| Compound | Space group | System | Method | Calculated bandgap energy [eV] |
|---|---|---|---|---|
| C14H24Ge2 | C2/m | at 2 GPa | DFT (LDA) | 4.29 |
| Ag2FeCuP2O8 | No. 81 | +1.5% uniaxial strain along [001] | optPBE-vdW | 0.00 |